Calculated properties

| Formula | Space group | Case | Theory | Remark | Result |
|---|---|---|---|---|---|
| zinc monoxide | - | carbon dopant on an oxygen site, q = +4, C displaced from the lattice site on relaxation, similar to a vacancy–interstitial complex | HSE | from a small supercell, whose images affect the defect strongly | d(C–O) for the nearest O atom among the neighbours of C and of its original site 1.14 Å; d(C–Zn) for the nearest Zn atom among the neighbours of C and of its original site 2.16 Å; C–Zn distance for the 2nd to 3rd nearest Zn atoms among the neighbors of C and of its initial site 3.11 Å; interatomic distance between C and the 4th nearest of the zinc atoms neighboring it or its starting position 4.22 Å |
| sapphire (aluminum(III) oxide) | - | carbon dopant on an aluminum site, in the q = -1 charge state | r²SCAN | - | distance between C and its 4th closest O neighbour 2.22 Å; C–O stretching force constant for the 4th nearest O atom 0.9 eV/Å²; distance between C and its 5th closest O neighbour 2.33 Å; C–O stretching force constant for the 5th nearest O atom 1.0 eV/Å²; distance between C and its 6th closest O neighbour 2.62 Å; C–O stretching force constant for the 6th nearest O atom 1.2 eV/Å² |
| magnesium monoxide | - | carbon interstitial, in the q = +4 charge state | r²SCAN | - | interatomic separation r(C-O) for the 4 O atoms closest to C 1.41 Å; radial force constant k_r between C and each of its 4 nearest O neighbours 11.5 eV/Å²; interatomic separation r(C-Mg) for the 4 Mg atoms closest to C 2.21 Å; radial force constant k_r between C and each of its 4 nearest Mg neighbours 7.5 eV/Å² |
| bixbyite diindium trioxide | Ia-3 | carbon interstitial, in the q = +4 charge state | r²SCAN | - | interatomic separation r(C-O) for the 2 O atoms closest to C 1.28 Å; radial force constant k_r between C and each of its 2 nearest O neighbours 37.0 eV/Å²; 3rd shortest C–O interatomic distance 1.29 Å; C–O bond-stretching force constant k (3rd closest O atom) 35.1 eV/Å²; d_NN(C–In) 2.62 Å; radial force constant of the shortest C–In pair 6.2 eV/Å² |